Calculated properties

crystal, case, theory, computed electronic band gap [eV], measured
cassiterite (tin dioxide), +1.2% biaxial strain in the (110) plane, GLLB-SC, 2.81, "unstrained SnO2 (rutile, P42/mnm): band gap 3.7 eV (0 K)"